Simulation summary

PBE+D3(BJ) run on ordered Cd0.5Zn0.5SnO2 (Pmm2, #25) finished: electron effective mass = 0.41 electron masses
r2SCAN+D3(BJ)-ATM run on α-LiSiNO, -3.6% axial strain in the [010] direction finished: electron effective mass = 0.50 electron masses
DFT (PBEsol) run on ZrGeSi2O8 (C2/m, #12), under an applied pressure of 4 GPa finished: electron effective mass = 0.89 electron masses
DFT (PBE) run on BVO4 (I-4, #82), under an applied pressure of 6 GPa finished: electron effective mass = 2.89 electron masses
DFT (PBEsol) run on ordered Hg0.25Zn0.75Te (P3m1, #156) finished: electron effective mass = 0.05 electron masses
DFT (PBEsol) run on ordered MgSn0.5Si0.5N2 (I-4, #82), (001) plane strained biaxially by -1% finished: electron effective mass = 0.26 electron masses
r2SCAN meta-GGA run on Sr2HfTiO6 (Pmm2) finished: electron effective mass = 1.34 electron masses
DFT (PBEsol) run on BaAg2O2 (I41/amd), +0.5% biaxial strain in the (110) plane (remark: doubtful: the differences between the cells may be largely numerical noise or rounding) finished: electron effective mass = 0.93 electron masses
r2SCAN meta-GGA run on CSi2O6 (C222, #21) finished: electron effective mass = 0.53 electron masses
DFT (PBE) run on silicon dioxide (Cc, #9) finished: electron effective mass = 0.56 electron masses; vs experiment: SiO2 (amorphous): electron mass = 0.5 m_e (film, tunnelling effective mass, thermally grown thin oxide, Fowler-Nordheim tunnelling)
LAK run on Rb2Ni3S4 (Fmmm), -0.75% uniaxial strain along [010] finished: electron effective mass = 1.07 electron masses
PBE+D3(BJ) run on Ge3SiO8 (R-3), -1.6% uniaxial strain along [1-100] finished: electron effective mass = 0.22 electron masses
DFT-LDA run on PbAl2S4 (Cccm), +2% biaxial strain in the (001) plane finished: electron effective mass = 0.52 electron masses
DFT (PBEsol) run on ordered LiIn0.5Ga0.5O2 (C2/m, #12) finished: electron effective mass = 0.35 electron masses
r2SCAN+D3(BJ) run on Mo4Se3S5 (Cm), -1.2% biaxial strain in the (100) plane (remark: doubtful) finished: electron effective mass = 0.56 electron masses
DFT (PBEsol) run on Pb2HfZrO6 (R3m), +0.5% uniaxial strain along [11-20] (remark: doubtful) finished: electron effective mass = 0.35 electron masses
DFT (PBE) run on alpha-Si3N4 (P31c), +0.8% biaxial strain in the (11-20) plane finished: electron effective mass = 0.67 electron masses; vs experiment: Si3N4 (amorphous): electron mass = 0.5 m_e (film, approximate value)
vdW-DF-C09 run on ScInAlN3 (Cm, #8) finished: electron effective mass = 0.30 electron masses
non-SCC DFTB+LJ (tight binding) run on hexagonal boron nitride, +2% biaxial strain parallel to (0001), zero out-of-plane strain finished: electron effective mass = 0.61 electron masses
r2SCAN meta-GGA run on 4H-silicon carbide, +1% axial strain in the [0001] direction finished: electron effective mass = 0.35 electron masses; vs experiment: unstrained SiC (4H, P63mc): electron mass = 0.4 m_e (per valley with 3 valleys, used for Richardson constant on (0001))
PBE+D3(BJ) run on ordered MoSe1.25Te0.75 (Cm, #8) (remark: doubtful) finished: electron effective mass = 0.55 electron masses
DFT-LDA run on Sr2HfPbO6 (P4/mmm, #123) finished: electron effective mass = 0.22 electron masses
r2SCAN meta-GGA run on B4N3P (Cm, #8), (001) plane strained biaxially by -0.75% finished: electron effective mass = 0.43 electron masses
DFT-LDA run on ordered Hf0.5Zr0.5S2 (P-3m1, #164) finished: electron effective mass = 0.58 electron masses
DFT (PBE) run on sulvanite-type copper tantalum selenide finished: electron effective mass = 1.11 electron masses
DFT (PBE) run on SrAl2TiO6 (I-42m, #121) finished: electron effective mass = 1.34 electron masses
DFT (PBE) run on aluminium niobate (Imm2, #44) (remark: doubtful) finished: electron effective mass = 1.60 electron masses
r2SCAN meta-GGA run on ordered Cs0.5Rb0.5InCl3 (F-43m, #216) finished: electron effective mass = 0.33 electron masses
r2SCAN meta-GGA run on CaVAsO6 (Cm, #8), (001) plane strained biaxially by -1% (remark: doubtful) finished: electron effective mass = 4.43 electron masses
RPBE run on zinc-blende InP (F-43m), +2.4% biaxial strain in the (001) plane finished: electron effective mass = 0.05 electron masses; vs experiment: unstrained InP (F-43m): electron mass = 0.079 m_e (band edge)
r2SCAN meta-GGA run on ordered PbHf0.5Ti0.5O3 (Fm-3m, #225) (remark: doubtful) finished: electron effective mass = 0.85 electron masses
r2SCAN meta-GGA run on YYbAl2O6 (P-3m1, #164), shear strain of +1.2% between the [1-100] and [0001] directions finished: electron effective mass = 0.41 electron masses